DFT results

## H2S adsorbed on H-terminated Ge(100)-(2×1) with one H per dimer atom, associative (non-dissociative) adsorption at 0.78 nm⁻²
r2SCAN+rVV10 results
shortest nonbonded distance from adsorbate S to surface H: 2.84 Å
largest change in S-H bond length on adsorption: 0.003 Å

## thiophene adsorbed on Si0.5Ge0.5(100)-(2×1), with one H on each dimer atom, associative (non-dissociative) adsorption at 0.82 nm⁻²
r2SCAN+rVV10 results
remark: one random arrangement of the alloy
shortest nonbonded distance from adsorbate S to surface H: 2.94 Å